With unimolecular rate theory on PBE0-D3(BJ), we obtain for gaseous Al(C2H5)2(CH3O) (10 Pa in 100 Pa of N2) (remark: the same calculation in ωB97M-V missed its lab check on main-group rates) a log₁₀ of the overall single-step unimolecular decomposition rate (s⁻¹) at 100 °C of -7.9, a log₁₀ of the overall single-step unimolecular decomposition rate (s⁻¹) at 200 °C of -3.6, a log₁₀ of the overall single-step unimolecular decomposition rate (s⁻¹) at 300 °C of -0.7, a log₁₀ of the overall single-step unimolecular decomposition rate (s⁻¹) at 400 °C of 1.3 and a temperature at which the total single-step unimolecular decomposition rate constant reaches 0.01 s⁻¹ of 250 °C.
Calculations on gaseous Al(N(CH3)2)Br2 (at 10 Pa with 100 Pa N<sub>2</sub> as the bath gas) with unimolecular rate theory on ωB97M-V//PBE0-D3(BJ) (remark: this method missed its lab check on main-group rates) yield a log₁₀ of the overall single-step unimolecular decomposition rate (s⁻¹) at 100 °C of -9.9, a log₁₀ of the overall single-step unimolecular decomposition rate (s⁻¹) at 200 °C of -5.0, a log₁₀ of the overall single-step unimolecular decomposition rate (s⁻¹) at 300 °C of -1.8, a log₁₀ of the overall single-step unimolecular decomposition rate (s⁻¹) at 400 °C of 0.5 and a temperature at which the total single-step unimolecular decomposition rate constant reaches 0.01 s⁻¹ of 290 °C.
Calculations on gaseous Al(CH3CH2CH2CH2)(CH3)2 (at 10 Pa with 100 Pa N<sub>2</sub> as the bath gas) with unimolecular rate theory on ωB97M(2)//PBE0-D3(BJ) (remark: the same calculation in ωB97M-V missed its lab check on main-group rates) yield a log₁₀ of the overall single-step unimolecular decomposition rate (s⁻¹) at 100 °C of -4.6, a log₁₀ of the overall single-step unimolecular decomposition rate (s⁻¹) at 200 °C of -0.8, a log₁₀ of the overall single-step unimolecular decomposition rate (s⁻¹) at 300 °C of 1.6, a log₁₀ of the overall single-step unimolecular decomposition rate (s⁻¹) at 400 °C of 3.4 and a temperature at which the total single-step unimolecular decomposition rate constant reaches 0.01 s⁻¹ of 165 °C.